Crystal  Space group  System  Method  Remark  Result  lab value
Bi$_2$Cs$_2$La$_2$S  I4/mmm  -  GGA-PBEsol  doubtful: it relaxed to a cell whose proportions differ from the given one's by over 8%  average DOS within approximately ±0.4 eV of the Fermi level 0.430 states/eV per atom  -
AuCuSi  F$\bar{4}$3m  -  DFT-LDA  doubtful  average DOS within approximately ±0.4 eV of the Fermi level 0.390 states/eV per atom  -
21R-carborundum  -  Mg at the Si position (site 3 of 7), 3.57% Mg  r2SCAN meta-GGA  -  total spin moment per cell 2 μ_B; largest atomic spin magnetic moment 0.352 μ_B  -
monoclinic zinc molybdenum oxide  -  Mg at the Mo position, 1 in 4  HSE06 hybrid DFT  -  calculated largest energy gap near the Fermi level 0.978 eV; calculated energy of the lowest unoccupied state relative to the highest occupied state 0.000 eV; total spin moment per cell 4 μ_B; largest atomic spin magnetic moment 0.853 μ_B  undoped ZnMoO4 (wolframite, P2/c): band gap = 3.22 eV
Al$_2$AsB$_4$N$_5$  R3  -  HSE06 hybrid DFT  -  calculated largest energy gap near the Fermi level 4.369 eV; calculated energy of the lowest unoccupied state relative to the highest occupied state 4.369 eV  -
As$_2$PdZr  P4/nmm  (100)-oriented surface, 5.8 Å film  r2SCAN meta-GGA  doubtful  average DOS within approximately ±0.2 eV of the Fermi level 0.588 states/eV per atom  -
GaAl5N4P2  Cm  -  r2SCAN meta-GGA  -  lattice parameter a 17.70 angstrom; unit-cell parameter b 3.357 angstrom; c-axis length 5.398 angstrom  -
Mn2RuC6N6  P-31m  neutral N vacancy, 30-atom cell, from the pure elements  GGA-PBEsol  doubtful: the cell isn't fully relaxed  formation energy 3.30 eV  -
Co$_5$Ni$_2$Ru$_3$  Amm2  -  SevenNet-l3i5 (machine-learned potential)  -  Voigt–Reuss–Hill shear modulus 80.21 GPa; Young's modulus (Voigt–Reuss–Hill average) 217.6 GPa; maximum zone-centre phonon frequency ω$_{max}$ of the modelled cell 305.9 cm⁻¹; mixing energy relative to NiRu$_4$ and NiCo$_4$ in the I4/mmm structure 56.55 meV per atom; Poisson's ratio (Hill) 0.356; isotropic aggregate V$_P$ 5.943 km/s  -
Al$_3$NbTi$_2$  Cmmm  (010)-oriented surface, 11.9 Å film  MS-PBEl  -  work function 3.87 eV  -
Au2Cu3AgIn8  P1  -  MACE-MPA-0 (machine-learned potential)  -  speed of sound (shear waves, polycrystal) 1.377 km/s; Debye temperature from elastic constants 166.2 K  -
UPS  P4/nmm  (100) surface, 11.1 Å film  r2SCAN meta-GGA  -  net magnetic moment μ 0.75 μB/atom  -
F$_6$NiRh  P312  neutral interstitial F, 24-atom cell  r2SCAN meta-GGA  -  calculated largest energy gap near the Fermi level 0.603 eV; calculated energy of the lowest unoccupied state relative to the highest occupied state 0.256 eV  -
Ca$_2$SeSiTe$_3$  Amm2  -  PET-OMat-S (machine-learned potential)  doubtful: the cell and its end members may not have kept one structure  mixing energy relative to Ca$_2$SiSe$_4$ and Ca$_2$SiTe$_4$ in the Cmmm structure 33.70 meV per atom  -
Hf3PTe3  P21/m  I substituting for Te (4-fold site), 1 in 12  vdW-DF3-opt1  -  average DOS within approximately ±0.4 eV of the Fermi level 0.395 states/eV per atom  -
iron(II) diphosphate (Fe$_2$P$_2$O$_7$)  C2/m  -  r2SCAN meta-GGA  -  minimum atomic pair distance r$_{min}$ 1.523 angstrom  -
CaYSn2  P4/mmm  La substituting for Y, 10% La  mTASK  -  average DOS within approximately ±0.4 eV of the Fermi level 0.479 states/eV per atom  -
Ge$_3$Ir$_4$La$_2$Zn  P$\bar{4}$m2  neutral N at an interstitial site, 30-atom cell  DFT-LDA  -  average DOS within approximately ±0.4 eV of the Fermi level 0.505 states/eV per atom  -
Al$_3$CoNi$_2$Ru$_2$  R3m  neutral Ru-on-Al antisite (site 2 of 3), 32-atom cell, from the pure elements  r2SCAN meta-GGA  -  formation energy 2.83 eV  -
rock-salt cerium monoantimonide  -  (001)-oriented surface, 15.7 Å film  GGA-PBEsol  doubtful  work function 3.63 eV  -
CsRbSbTl  Imm2  -  GGA-PBEsol  -  lattice parameter a 4.613 angstrom; unit-cell parameter b 6.210 angstrom; c-axis length 11.62 angstrom; density ρ 5.431 g cm⁻³; average nearest-neighbour interatomic distance 3.377 angstrom; minimum atomic pair distance r$_{min}$ 2.973 angstrom  -
HfS$_6$Se$_2$Zr$_3$  P2/m  Te at the Se position, 25% Te  r2SCAN+rVV10  -  calculated largest energy gap near the Fermi level 0.413 eV; calculated energy of the lowest unoccupied state relative to the highest occupied state 0.413 eV  -
ZrTiPt2Pd4  P4/mmm  -  HSE06 hybrid DFT  -  calculated band gap E$_g$ 0.00 eV  -
CaMg$_6$Zn$_6$  P6/mmm  (10$\bar{1}$1)-oriented surface, 8.4 Å film  GGA-PBEsol  -  γ$_{surf}$ 0.93 J/m^2  -